First-principles data

Calculations on ZrO2 with the monoclinic P21/c structure and dual cation substitution by Mg (3.12%) and Mo (3.12%) (fully relaxed, single Zr30MgMoO64 SQS) with HSE06 yield an εr^S (static, mean) of 20.0, a minimum principal value of the static relative permittivity tensor at fixed strain of 16.4, an intermediate principal value of the clamped static dielectric tensor of 20.8 and a highest principal static relative permittivity at constant strain of 22.8.

Calculations on AlN(10-10), with one OH on each top Al and one H on each top N, after adsorbing 1.1 HCl per nm² (cell area 0.93 nm²) with rev-vdW-DF2//r2SCAN+rVV10 (remark: the starting surface has a lower form) yield a vacuum level shift relative to the unmodified surface, referenced to the electrostatic potential deep in the slab of 0.36 eV.

With binary-encounter-Bethe (BEB) theory on Hartree-Fock orbitals with an ωB97M-V threshold, we obtain for gaseous SiBr2 (name: dibromosilylene) (remark: not checked against measurements) a total electron-impact ionization cross section Q_ion(10 eV) of 0.0675 Å², a total electron-impact ionization cross section Q_ion(12 eV) of 0.644 Å², a total electron-impact ionization cross section Q_ion(15 eV) of 2.53 Å², a total electron-impact ionization cross section Q_ion(20 eV) of 5.52 Å², a total electron-impact ionization cross section Q_ion(30 eV) of 8.95 Å² and a total electron-impact ionization cross section Q_ion(50 eV) of 11.1 Å².

Calculations on gaseous PN⁻ (doublet, anion of: phosphorus mononitride) with ωB97X-D3(BJ) yield an interatomic distance d(P-N) of 1.530 Å.

Calculations on chlorine displaced off-center from the zirconium lattice site in ZrAl (Cmcm) with PBEsol + defect scattering theory (remark: not checked against measurements) yield a Δρ0,avg/c in the dilute limit of 42.0 μΩ cm per at.%.

With HSE06, we obtain for the vacancy-silicon pair (Va(Ga)–Si(Ga)) in wurtzite GaN (P63mc) (charge +1, spin 3/2, about C1 symmetry, nucleus: Ga with 4 N at 1.92 to 1.98 Å, 4.75 Å from the atom with the most spin) (remark: a state with opposed spins is lower; the ground state is unsure; the isotropic part lacks core polarization) an A_iso(⁶⁹Ga) of -35.1 MHz and a ⁶⁹Ga anisotropic hyperfine parameter b (A∥ = a + 2b) of 0.28 MHz.

Calculations on dissociative electron attachment to gas-phase MoCl3(NH2) yielding Cl⁻ and MoCl2(NH2) with PBE0-D3(BJ)//ωB97X-D3(BJ) (remark: not checked against measurements) yield a thermodynamic energy threshold E_thr at 0 K of -0.14 eV.

With r2SCAN, we obtain for an In atom (bonded to 4 O and 1 H; to 4 O without the defect; 2.20 Å from the defect) at an O vacancy holding one H (charge +1; as H on metal; the missing O was bonded to 3 In; nearest metals In at 2.2 Å, In at 2.2 Å, In at 2.3 Å, In at 3.8 Å and In at 3.8 Å) in amorphous In2O3 (remark: such values missed their lab check, which had only other elements; a learned potential made the glass) an indium-115 quadrupolar coupling C_Q of -245 MHz and an electric field gradient asymmetry parameter of 0.89.

With transition-state theory on optB88-vdW//r2SCAN+rVV10 (no better than guessing on published processes), we obtain for the initial uptake of tricarbonyl(trimethylenemethane)ruthenium after the inhibitor 1-hexyne (100 Pa; a full layer wherever it stays) on bare Ru(0001) versus amorphous SiO2 with 4.1 OH per nm² (precursor at 10 Pa) (remark: r2SCAN+rVV10 missed its lab check on sticking probabilities; first steps on ideal surfaces, not a film's selectivity; one patch of a glass that a learned potential made; the limits are for a further step that takes 1 s or no time; the reference surface relaxed to a lower form; the slab has a lower form; this approach missed its lab check on selectivity; uptake on Ru(0001) may be too low) a lower bound on log10 of the ratio of uptake rates, Ru(0001) to SiO2, at 250 °C of -71.3, a lower bound on log10 of the ratio of uptake rates, Ru(0001) to SiO2, at 350 °C of -59.7, an upper estimate of log10 of the uptake rate on Ru(0001) relative to SiO2 at 250 °C of -69.0 and an upper estimate of log10 of the uptake rate on Ru(0001) relative to SiO2 at 350 °C of -55.8.

With RPA on r2SCAN's orbitals, we obtain for an interstitial Na atom in Si-rich hydrogenated amorphous silicon nitride (a-SiN:H) containing 13 at.% H (q = +1, mean over supercells) (remark: not checked against measurements; the glass is a bond-switching model; a lower path may be missing; from 1 of 2 cells) a change from r2SCAN in the barrier to migrate 10 Å from the lowest site of 0.05 eV.

With r2SCAN+rVV10//rev-vdW-DF2, we obtain for adsorbed RhF on Al/Rh-terminated RhAl(110) (remark: the same calculation in rev-vdW-DF2 missed its lab check) a formation energy referenced to solid Rh and gas-phase HF and H2 of 0.75 eV.

With rev-vdW-DF2, we obtain for CH3CC on Si-terminated RhSi(011) in the MnP structure, indexed with b < a < c a d(C_ads–Si_surf), shortest of 1.79 Å, a d(C_ads–Rh_surf), shortest of 2.14 Å, a maximum C-C bond length within the adsorbate of 1.49 Å and a C–H bond length in the adsorbate of 1.10 Å.

Calculations on BI3_ads on molybdenum (110) with detailed balance with unit sticking on optB88-vdW//rev-vdW-DF2 (remark: the same calculation in rev-vdW-DF2 missed its lab check on binding energies; some starts fell apart, so it may be short-lived) yield a desorption rate constant at 200 °C, log10(k/s⁻¹) of 1.5, a desorption rate constant at 300 °C, log10(k/s⁻¹) of 4.1 and a desorption rate constant at 400 °C, log10(k/s⁻¹) of 5.8.

Calculations on an O atom (bonded to 1 Ga and 2 Zn; 2.81 Å from the defect) at interstitial H (charge -1; as a hydroxyl; nearest metals Zn at 2.4 Å, Ga at 2.5 Å, Zn at 3.0 Å, In at 3.2 Å and Ga at 3.3 Å) in non-crystalline In–Ga–Zn oxide with [In]:[Ga]:[Zn] = 4:2:3 with r2SCAN (remark: not checked against measurements; a learned potential made the glass; it may ionize in a larger cell; metals trap two of the electrons, and in HSE06 such forms are almost never as stable as charge +1; includes a lasting rearrangement of the glass; without the cell's charged background, about 0.2 eV higher per unit of positive charge; with the core hole its sign may differ) yield an initial-state O 1s core-level shift (CLS) from the mean O binding energy in the defect-free film of -0.05 eV and an initial-state oxygen 1s core-electron binding energy minus that of the same atom without the defect of -0.09 eV.

Calculations on hydrogen at an interstitial site (H(i)) in Pt (Fm-3m) (ground-state configuration, H adjacent to 4 Pt, H2 gas as the H reservoir) with r2SCAN (remark: run without spin, though r2SCAN would give the crystal moments) yield a dissolution energy neglecting zero-point vibrations of 0.52 eV and a solution energy E_sol including zero-point energy of 0.57 eV.

Calculations on an isolated pair of neutral Ca and Ga atoms (lowest electronic state found, relative to the separate atoms) with scalar-relativistic LDA (remark: not checked against measurements) yield an E_int at R = 1.8 Å of 4.161 eV, an E_int at R = 2 Å of 1.535 eV, an E_int at R = 2.2 Å of 0.161 eV, an E_int at R = 2.4 Å of -0.471 eV and an E_int at R = 2.6 Å of -0.744 eV.

Calculations on the reaction MoOCl4 → MoOCl3* + Cl* at a full inhibitor layer of butanethiol (bound by BuSH → C4H9* + S* + ½ H2; 2.7 per nm²), less one molecule per cell, on bare W(110) (1.48 nm² cell, gas at 10 Pa) with transition-state theory on optB88-vdW//r2SCAN+rVV10 (remark: not checked against measurements; other bonds change too; with estimated vibrations) yield a log10 of the back-reaction rate constant in s⁻¹ at 400 °C of 7.4.

Calculations on the 24 In atoms in a-InGaZnO4 cooled at a rate of 270 × 10¹² K/s (pristine structure from quench run 4) with HSE06 on r2SCAN geometries (remark: such values missed their lab check, which had only other elements; a learned potential made the glass) yield a ¹¹⁵In C_Q magnitude averaged over all sites of 211 MHz, a mean absolute ¹¹⁵In quadrupolar coupling constant C_Q over the 11 sites coordinated by 5 O atoms of 229 MHz and a mean absolute ¹¹⁵In quadrupolar coupling constant C_Q over the 12 sites coordinated by 6 O atoms of 202 MHz.

Calculations on a Hf atom (bonded to 7 O at 2.06 to 2.34 Å and 1 N at 2.75 Å; bonded to the added N; 3.4 Å into the amorphous HfO2 from the electrode's outer plane) at N on O's site (2.1 Å into the amorphous HfO2 from the electrode's outer plane) in a stack of amorphous HfO2 between TiN(001) electrodes with 5.2 more O per nm² with PBEsol ΔSCF on r2SCAN geometries (remark: atoms' shifts narrowly missed their lab check; one small model of the interface; the stack has a lower, rebuilt form; the frozen core made Hf's shifts 21% too large in test molecules) yield a Hf 4f CLS vs. the same atom with the defect absent of -0.06 eV, a Hf 4f ΔBE, initial-state part (with defect minus without, same atom) of -0.07 eV and a final-state (screening) contribution to the Hf 4f binding energy shift relative to the same atom in the defect-free structure of 0.01 eV.

With r2SCAN-D4//ωB97X-D3(BJ), we obtain for the gas-phase dissociative electron attachment e⁻ + TiCl3(NEt2) → TiCl3⁻ + NEt2 (remark: not checked against measurements) a thermodynamic energy threshold E_thr at 0 K of 1.34 eV.

Calculations on the reaction Ru(chd)(CO)3 → Ru(chd)(CO)2* + CO (Ru(chd)(CO)3 = tricarbonyl(1,3-cyclohexadiene)ruthenium) at a full inhibitor layer of butylphosphonic acid (bound by BuPO3H2 + OH* → PC4H10O3* + H2O; 3.4 per nm²), less one molecule per cell, on amorphous SiO2 with 4.1 OH per nm² (1.45 nm² cell) with rev-vdW-DF2//r2SCAN+rVV10 (remark: not checked against measurements; from a constrained structure, not a true saddle; one patch of a glass that a learned potential made; the slab has a lower form) yield an ETS relative to the separated reactants of 1.57 eV, an activation barrier from the adsorbed state of 2.29 eV and a ΔETS, inhibited minus uninhibited surface, each at its best site of 0.58 eV.

With scalar-relativistic CCSD(T), we obtain for a two-atom system of uncharged Pd and Ag in free space (lowest-energy state found, with respect to the isolated atoms) (remark: not checked against measurements) an E_int at R = 1.8 Å of 5.979 eV and an E_int at R = 2 Å of 1.584 eV.

Calculations on the gas-phase reaction Zr(OMe)3(OiPr) → Zr(OH)(OMe)3 + propene with ωB97M(2)//PBE0-D3(BJ) (remark: not checked against measurements) yield a ΔH‡_298K for a single step of 266.8 kJ/mol.

Calculations on the hydrogen-germanium pair (H(i)–Ge(Si)) in 4H-SiC (P63mc) (4H polytype, charge 0, spin 1/2, on the quasi-cubic site of Si, about Cs symmetry, nucleus: Si with 4 C at 1.87 to 1.89 Å, 3.97 Å from the atom with the most spin, mean of 2 alike) with PBEsol on HSE06 geometries (remark: this charge is never the stable one) yield a spin density integrated over the atom's Voronoi cell of 0.016 electrons.

Calculations on solid W(C10H16Si)(CO)3 (C10H16Si has SMILES Cc1ccc([Si](C)(C)C)cc1) (molecular crystal, space group P21/c, 4 formula units per primitive cell, hypothetical packing copied from the Cr analogue) with rev-vdW-DF2 yield a calculated density of 2.010 g/cm^3 and a unique-axis lattice constant of 17.714 Å.

Calculations on one triplet O2 molecule in organosilicate glass (SiCOH) with 25% of its bridges as Si-CH2-Si (Si32C16O48H32 model) with transition-state theory on r2SCAN on r2SCAN+rVV10 geometries (remark: not checked against measurements; the glass is a bond-switching model; the search can miss sites where the gas takes an electron or reacts; uncertain by an order of magnitude or more; a real film may be far more permeable) yield a log10 of the permeability coefficient in mol/(m·s·Pa) at infinite dilution and 25 °C, median over 5 simulation cells of -25.6, a log10 of the permeability coefficient in mol/(m·s·Pa) at infinite dilution and 200 °C, median over 5 simulation cells of -21.5 and a log10 of the permeability coefficient in mol/(m·s·Pa) at infinite dilution and 400 °C, median over 5 simulation cells of -19.4.

Calculations on a free-standing Hf0.5Zr0.5O2 slab (parent phase: polar orthorhombic Pca21, orientation: (011), cation layers: 8) (Ps along c, interleaved Hf and Zr atomic layers, double-sided NH3 adsorption, 3 per side per 37 Å² cell) with r2SCAN+rVV10 (remark: not checked against measurements) yield a polar displacement ratio u_mid/u_bulk (mid-film component along u_bulk) of 66 %, a modulus of the in-plane polar displacement uIP (cations relative to anions, slab centre) of 0.204 Å and a polar displacement of cations relative to anions at the film center, toward the positive surface of 0.067 Å.

Calculations on the reactant complex of the gas-phase abstraction Ru(C2H5)Cp(CO)2 + NH2 → Ru(CH3CH)Cp(CO)2 + NH3 (spin-1/2 state) with ωB97M-V//ωB97X-D3(BJ) (remark: not checked against measurements) yield an enthalpy at 298 K with respect to the infinitely separated reactants of -10.0 kJ/mol.

Calculations on the 2D heterojunction of monolayer WSe2 and polar α-In2Se3-structured monolayer Ga2Se3 (2×2 WSe2 on the octahedral side of a √3×√3 polar layer strained to match, 30° twist, P away from WSe2) with rev-vdW-DF2 (remark: not checked against measurements) yield an interlayer E_bind of 16.69 meV Å⁻² and a vertical separation between the closest atomic planes of neighboring layers of 3.410 Å.

Calculations on a Zn atom (bonded to 3 O; to 4 O without the defect; 1.57 Å from the defect) at an O vacancy holding one H (charge -1; as H on metal; the missing O was bonded to 1 Ga and 2 Zn; nearest metals Zn at 1.6 Å, Ga at 1.6 Å, Zn at 2.2 Å, Zn at 2.6 Å and In at 3.3 Å) in non-crystalline In–Ga–Zn oxide with [In]:[Ga]:[Zn] = 2:1:1 with r2SCAN (remark: not checked against measurements; a learned potential made the glass; the structure isn't a minimum in HSE06; it may ionize in a larger cell; metals trap two of the electrons, and in HSE06 such forms are almost never as stable as charge +1; without the cell's charged background, about 0.2 eV higher per unit of positive charge; with the core hole its sign may differ) yield an initial-state Zn 1s core-level shift (CLS) from the mean Zn binding energy in the defect-free film of 0.28 eV and an initial-state zinc 1s core-electron binding energy minus that of the same atom without the defect of 0.74 eV.

Calculations on Rh(EtCp)(cod) adsorbed on Rh(111) (cod: 1,5-cyclooctadiene) with rev-vdW-DF2 yield a ΔE_ZPE upon adsorption of -0.07 eV, a net Bader charge of the adsorbate of 0.24 e, a ΔΦ (after minus before adsorption) at one adsorbate per 1.57 nm² of -1.58 eV and an upper end of the adsorbate's harmonic vibrational spectrum of 3127 cm⁻¹.

Calculations on gaseous NiCl2(py) (name: dichloro(pyridine)nickel) with r2SCAN-D4//ωB97X-D3(BJ) (remark: not checked against measurements; a ground state's spin is unsure) yield an adiabatic ionization potential of 9.31 eV.